Computed values

compound & symmetry & case & method & remark & result & measured \\
\hline
ZrTi$_4$Ir(100) surface & C2/m & 12.1 Å film & DFT-PBEsol & - & surface energy 2.44 J/m² & - \\
yttrium hexaboride (YB$_6$) & Pm$\bar{3}$m & (110) surface, 8.6 Å film & HISS & - & work function 5.37 eV & YB6 (Pm-3m): work function = 2.22 eV (Richardson work function, thermionic emission) \\
Sr2GeO4 & P21/m & neutral F interstitial, 28-atom cell & DFT (r2SCAN) & - & largest shift of a host atom 0.761 Å & - \\
TbH$_2$O$_2$Cl(010) surface & P2$_1$/m & 3.6 Å film & hybrid DFT (HSE06) & not the ground state & net moment 1.00 μB per atom & - \\
NiAu4Zn3 & P4/mmm & (110) surface, 11.1 Å film & hybrid DFT (HSE06) & - & work function 4.78 eV & - \\
La2RuPt3As4 & P-4m2 & neutral La-on-Pt antisite (4-fold site), 30-atom cell & hybrid DFT (HSE06) & - & density of states within about 0.4 eV of the Fermi level 0.284 states/eV per atom & - \\
Ta$_2$VFe$_3$ & R$\bar{3}$m & Zr at the vanadium position, 1 in 4 & DFT (r2SCAN) & doubtful & density of states within about 0.4 eV of the Fermi level 0.806 states/eV per atom; spin polarisation near the Fermi level 18.69 %; net spin moment of the cell 22.86 μB; largest spin moment on one atom 2.386 μB & - \\
CdHgZnS$_3$ & P1 & Ga at the Zn position, 1 in 4 & rev-vdW-DF2 & - & lattice constant a 4.088 Å; lattice constant b 6.495 Å; lattice constant c 10.19 Å; mean distance from the doped site to its 4 nearest neighbours 2.341 Å; change in volume per atom -0.372 % & - \\
In$_4$N$_3$As(11$\bar{2}$0) surface & P3m1 & 3.7 Å film & PBEsol+D3(BJ) & - & electron affinity 3.75 eV & - \\
Ru$_3$PtPd$_2$Si$_3$ & Pm & neutral missing Ru atom (next to 3 Pd, 2 Pt, 3 Ru and 5 Si), 36-atom cell, from the pure elements & hybrid DFT (HSE06) & doubtful: it includes the strain energy of another functional's geometry & defect formation energy 0.68 eV & - \\
Y3RuAl3Sn2 & P-62m & (10-10) surface, 6.2 Å film & DFT (r2SCAN) & - & mean distance to the nearest neighbour 2.779 Å; distance between the film's outermost nuclei 4.789 Å; shortest distance between two atoms 2.586 Å & - \\
Rb4Hg2O & C2/m & (110) surface, 8.2 Å film & DFT (LDA) & - & work function 2.17 eV & - \\